Calculated properties

Q: What does LAK with a full core hole on r2SCAN geometries give for an O atom (neighbours Ga at 1.81 Å (which has 4 O), In at 2.07 Å (6 O), In at 2.26 Å (6 O)) in non-crystalline InGaZnO4 formed by cooling at 270 kelvin per picosecond (defect-free, quenched sample 1, 1 eV broadening, energy scale calibrated to ZnO's measured peak) (remark: such values missed their lab check; a learned potential made the glass)?
A: The O K-edge onset energy (σ = 0.25 Mb) is 531.48 eV, the O K-edge XAS centroid (528–548 eV) is 538.40 eV, the 1st peak energy in O K-XANES (of 2 peaks) is 533.1 eV and the energy of the 2nd of 2 peaks in the O K-edge XANES is 536.9 eV.